Simulation summary

Q: What does HISS give for a regular Si-Si bond with added H and OH near the interface of SiO2 on Si(001) (model 2) (1.9 Å into the Si from interface 1) (remark: one site in one model; shallow levels aren't counted; a lower structure may be missing)?
A: The Fermi-level-independent charge state within the band gap of Si is 0.00 e.